Simulation summary

compound & space group & theory & remark & bulk modulus B_0 [GPa] \\
\hline
monoclinic CuIn₂Se₃Cl & Cm & SevenNet-l3i5 (machine-learned potential) & - & 23 \\
tetragonal CaRhAsF & P4/nmm & PET-MAD-S 1.6 (machine-learned potential) & - & 79 \\
monoclinic Sc₃In₂Te₆ & C2/m & PET-OMat-S (machine-learned potential) & - & 29 \\
monoclinic PtNiCu₂Al₆ & Cm & PBEsol & - & 133 \\
orthorhombic Ta₄VPd & Amm2 & MACE-MPA-0 (machine-learned potential) & - & 196 \\
trigonal HfTi₃Zr₄O₄ & P3m1 & r2SCAN & - & 178 \\
monoclinic Ag₅Sn & C2/m & PET-OMat-S (machine-learned potential) & - & 80 \\
Sr3In4Ga2 & C2/m & PBEsol & - & 39 \\
NbIr2Rh & P4/mmm & optB88-vdW & - & 295 \\
monoclinic Li₄SiGeS₆ & Cm & PET-MAD-S 1.6 (machine-learned potential) & - & 39 \\
orthorhombic Ti₄Hf₂Ir₄Co₂Al₃Ga & Fmm2 & PET-OMat-S (machine-learned potential) & doubtful: it relaxed to a cell whose proportions differ from the given one's by over 8% & 163 \\
trigonal Nb₄IrRhAl₆ & P3̄m1 & PET-OMat-S (machine-learned potential) & - & 156 \\
cubic Co₂SiGe₃ & Pn3̄m & SOGGA11 & - & 125 \\
rhombohedral Ba₂AgO₂F & R3̄m & r2SCAN & - & 50 \\
tetragonal Pt₂Pd₃Cu & P4/mmm & r2SCAN & - & 209 \\
orthorhombic K₃AuBr₂ & Immm & HSE06 & - & 13 \\